Calculations on Mo(CO)6 adsorbed on a full inhibitor layer of N,N-dimethylaniline (bound by PhNMe2 → C8H10N* + ½ H2; 2.0 per nm²), less one molecule per cell, on bare W(110) (1.48 nm² cell) with r2SCAN+rVV10 (remark: the adsorbed molecule has taken so much charge that it has all but reacted) yield a nearest-neighbour distance from the molecule's C to surface W of 2.07 Å, a precursor Mo height above the top non-hydrogen atom of the undisturbed layer of -0.8 Å and an adsorbate net charge from Bader analysis of -3.79 e.